First-principles data

Sr2Nb5O9 in P4/mmm | r²SCAN+rVV10 | net spin moment 0.00 μ_B/atom
CaCu3Mn2Ru2O12 in Pn-3 | r2SCAN (remark: the magnetic order is undecided) | net spin moment 0.25 μ_B/atom